Within r2SCAN meta-GGA, ordered Mg0.5Cd0.5Se(001) surface [#115] is found to have a surface energy of 0.53 J/m2.

InTe3Y(010) surface [#40] was studied in r²SCAN+rVV10, where its surface energy equals 0.09 J/m2.

Pd2Th5(100) surface [#15] was studied in r2SCAN meta-GGA, where its surface energy equals 1.25 J/m2.

The (20-1) surface of CuIn2Se3I [Cm] was studied in r2SCAN meta-GGA (remark: may be polar), where its surface energy equals 0.34 J/m2.